Simulation summary

The (11-20) surface of RbLi2SbBr6 in R-3 (10.3 Å film) was studied in PBEsol, where its surface energy equals 0.16 J/m2.

A Cu$_{Ag}$ center in Mo$_{5}$Ag$_{2}$ intermetallic in I4/mmm, tetragonal (1-in-10 replacement) was studied in r2SCAN+SOC, where its density of states within about 0.4 eV of the Fermi level equals 0.702 states/eV per atom.

Within SCAN+rVV10, a neutral Cd$_{Sb}$ center in sodium cadmium antimonide NaCdSb in P4/nmm, tetragonal (24-atom supercell, referenced to the pure elements) (remark: doubtful) is found to have a formation energy of 1.26 eV.

the magnesium cadmium mercury telluride MgCd$_{2}$HgTe$_{4}$ in Amm2, orthorhombic was studied in HSE06, where its theoretical widest gap near the Fermi level equals 1.188 eV and its theoretical gap between filled and empty levels equals 1.188 eV.

Within HSE12s, a Ba$_{Cs}$ center in cesium vanadium sulfide CsVS$_{3}$ in P$\bar{1}$, triclinic (16.7% Ba doping) (remark: doubtful: the run may have ended in a false, metastable or unconverged electronic or spin state) is found to have a net spin moment of the cell of 3 μB and a largest spin moment on one atom of 1.708 μB.

ordered Pt$_{5}$In$_{0.5}$Ga$_{2.5}$ in P2/m, monoclinic was studied in LDA (remark: doubtful: it includes the strain energy of another functional's geometry), where its formation energy equals -0.52 eV/atom.

Ca3Pd2Ga3Ge in P31m was studied in MS-B86bl, where its density of states within about 0.4 eV of the Fermi level equals 0.385 states/eV per atom.

A (10$\bar{1}$1)-oriented slab of chromium palladium carbide Cr$_{2}$Pd$_{2}$C (with a thickness of about 7 Å, orientation given in the ordered crystal's own axes) was studied in r²SCAN, where its magnetic moment equals 1.00 μB/atom.

The (11-20) surface of BaZnSn in P63/mmc (9.3 Å film) was studied in r2SCAN+SOC, where its ionization potential equals 3.18 eV.

The (10-10) surface of Co3Ni in P63/mmc (8.5 Å film) was studied in vdW-DF-cx, where its density of states within about 0.2 eV of the Fermi level equals 0.879 states/eV per atom, its spin polarisation near the Fermi level equals -59.34 % and its largest spin moment on one atom equals 1.790 μB.

Within PBEsol, a neutral Ni vacancy in WRhPtNi in I-4m2 (32-atom cell, from the pure elements) is found to have a formation energy of 1.69 eV.

The (100) surface of yttrium zirconium phosphide Y$_{2}$ZrP$_{3}$ in I4/mmm, tetragonal (thickness t = 7.7 Å) was studied in vdW-DF3-opt1, where its work function equals 3.88 eV.

Ni substituting for Pt in Mg5Rh2Pt in Pbam (1 in 4) was studied in optPBE-vdW, where its substitution energy equals 1.57 eV.

An I$_{S}$ center in In$_{3}$Se$_{2}$S in C2/m, monoclinic (1-in-6 replacement) was studied in SCAN+rVV10 (remark: doubtful: it includes the strain energy of another functional's geometry), where its substitution energy equals 1.13 eV.

The (110) surface of Pt$_{2}$Ni$_{3}$Al$_{5}$ intermetallic in P4/mmm, tetragonal (thickness t = 8.3 Å) was studied in HSE06, where its work function equals 4.91 eV.

Ag$_{5}$Cu$_{2}$Al$_{7}$ intermetallic in P$\bar{6}$m2, hexagonal was studied in r²SCAN, where its lattice constant a equals 2.885 Å and its lattice constant c equals 30.22 Å.